1. Cu₅NiSe₈ (space group F-43m, No. 216): PET-OMat-S (machine-learned potential) shear modulus (VRH average) 15.05 GPa, Hill Young's modulus EH 42.55 GPa, stiffness matrix element C11 106.4 GPa, stiffness matrix element C12 70.77 GPa, stiffness matrix element C44 13.44 GPa, ω_max(Γ) of the simulation cell 229.9 1/cm
2. GdNiAl₄Ge₂ (space group R-3m, No. 166), Si at the Ge position (SiGe), 1 in 8: hybrid DFT (HSE06) (remark: doubtful) spin polarization P close to the Fermi level 5.38 %
3. geikielite (MgTiO₃) (space group R-3, No. 148), Na at the Ti position (NaTi), 1 in 8: PBEsol+SOC net spin magnetization integrated over the cell 3 μ_B, largest atomic spin magnetic moment 0.515 μ_B, maximum absolute site-resolved orbital moment m_orb 0.005 μ_B
4. Ta₅VSn₂ (space group P-4m2, No. 115), Nb at the vanadium position (Nb_V), 1 in 4: r²SCAN+SOC substitution energy -0.36 eV
5. Ca₅VO₆ (space group C2/m, No. 12), S at the O position (S_O) (site 1 of 2), 1 in 24: DFT (r2SCAN) (remark: not the ground state) net spin magnetization integrated over the cell 12 μ_B, largest atomic spin magnetic moment 2.420 μ_B
6. RuPd₃Si₂Ge₂ (space group Pm, No. 6): optPBE-vdW electronic DOS in a window of about ±0.4 eV centered on the Fermi energy 0.325 states/eV per atom, mixing energy relative to RuPd₃Ge₄ and RuPd₃Si₄ in the Pm structure 22.35 meV atom⁻¹
7. IrCoNi₂Al₄ (space group R-3m, No. 166), neutral Co-on-Ni antisite (CoNi), 32-atom cell, from the pure elements: hybrid DFT (HSE06) (remark: doubtful: it includes the strain energy of another functional's geometry) E_form 0.14 eV
8. Cd₃HgS₄ (space group Amm2, No. 38): DFT (PBEsol) atomic volume 26.3 Å^3/atom
9. chalcopyrite CuBSe₂(110) slab, 7.4 Å film: hybrid DFT (HSE06) mean distance to the closest neighbouring atom 2.103 Å, height difference between the highest and lowest nuclei in the film 6.739 Å, shortest nearest-neighbor distance 1.920 Å
10. CaFe₂Si₂ (space group I4/mmm, No. 139), neutral Si monovacancy (VSi), 25-atom cell, from the pure elements: DFT (r2SCAN) E_form 2.28 eV
11. CuAl₂O₄ spinel, Ir at the Al position (IrAl), 25% Ir: DFT (r2SCAN) (remark: doubtful: the cells may differ in a second way, such as a distortion that only some of them made, so their differences needn't come from the stated change) electronic DOS in a window of about ±0.4 eV centered on the Fermi energy 0.347 states/eV per atom
12. IrCu₃(11-20) slab (space group R-3m, No. 166), 6.5 Å film: hybrid DFT (HSE06) (remark: doubtful: it includes the strain energy of another functional's geometry) surface energy per unit area 1.99 J m⁻²
13. Sc₃RuCo₂Sn₃(10-10) slab (space group P-62m, No. 189), 12.8 Å film: vdW-DF2 (remark: doubtful: it includes the strain energy of another functional's geometry) surface energy per unit area 1.04 J m⁻²
14. CrPdAs (space group P-62m, No. 189), P at the As position (PAs) (next to 6 Cr and 3 Pd), 11.1% P: DFT (r2SCAN) a 6.603 Å, c-axis lattice parameter 3.674 Å, average of the 9 shortest interatomic distances from the doping site 2.498 Å, volumetric strain based on volume per atom -1.034 %
15. Sc₂PdGa₃ (space group P6₃/mmc, No. 194): DFT (PBEsol) electronic DOS in a window of about ±0.4 eV centered on the Fermi energy 0.779 states/eV per atom, shear modulus (VRH average) 62.40 GPa, Hill Young's modulus EH 157.9 GPa, stiffness matrix element C11 186.8 GPa, stiffness matrix element C12 72.43 GPa, stiffness matrix element C13 69.38 GPa
16. NiCu₅ (space group P-3m1, No. 164): MACE-MPA-0 (machine-learned potential) atomic volume 11.8 Å^3/atom
17. Zr₂S₃Se (space group C2/m, No. 12): r²SCAN+rVV10 (remark: doubtful) conduction-band effective mass 0.49 m_0
18. In₄GaNAs₄(100) slab (space group I-4, No. 82), 18.2 Å film: mBEEF CBM depth below vacuum 4.57 eV
19. MgCuP(10-10) slab (space group P-62m, No. 189), 21.7 Å film: hybrid DFT (HSE06) computed band gap 0.40 eV
20. ScFeSi (space group P-62m, No. 189): DFT (LDA) (remark: doubtful) ΔHf -0.75 eV/atom
21. MgLa₂ (space group Cmcm, No. 63): DFT (r2SCAN) atomic volume 33.9 Å^3/atom
22. Sr3SeTe2 (space group C2/m), P substituting for Se, 1 in 5: WC net spin magnetization integrated over the cell 1 μ_B, largest atomic spin magnetic moment 0.530 μ_B
23. Zr₃TiNb₂N₆ (space group P1, No. 1), neutral O interstitial (Oᵢ), 24-atom cell, from the pure elements: BLYP (remark: doubtful: it includes the strain energy of another functional's geometry) E_form 0.78 eV
24. Ca₄MgAg₃ (space group P4/mmm, No. 123), Li at the Ag position (LiAg) (site 2 of 3), 1 in 12: r²SCAN+D3(BJ) substitution energy 0.42 eV